DFT results

Q: What does RPBE ΔSCF on r2SCAN+rVV10 geometries give for a surface Ni atom (bonded to 4 Si, and to Cl and Zr of the adsorbate; level with the adsorbate-free surface's top heavy atom; one of 2 alike) beside intact adsorbed ZrCl4 on clean NiSi(010) surface (indexed in Pnma with b as the shortest axis) (coverage 0.89 per nm²) (remark: its lab check passed, but had no case like this; the thin slab distorts; the surface is metastable, as it has a lower form; its calibration, in a metal, may not carry over; a bond of the surface opens)?
A: The Fermi-referenced Ni 2p3/2 XPS binding energy calibrated to a single measured peak is 852.73 eV.

Q: What does r2SCAN ΔSCF on r2SCAN+rVV10 geometries give for a surface Ni atom (bonded to H, 6 Al and 4 Ni; 0.2 Å below the adsorbate-free surface's top heavy atom) beside reacted B2H6 (split into B2H5 (on Al and Ni) and H (on Ni)) on NiAl(110) (clean surface) (coverage 1.08 per nm²) (remark: its lab check passed, but had no case like this; other products may be lower)?
A: The Fermi-referenced Ni 2p3/2 XPS binding energy calibrated to a single measured peak is 852.72 eV, the Ni 2p3/2 core-level shift with respect to the substrate line is -0.15 eV, the initial-state Ni 2p3/2 chemical shift referenced to the substrate signal is -0.16 eV and the core-hole screening contribution to the Ni 2p3/2 BE shift relative to the substrate signal is 0.01 eV.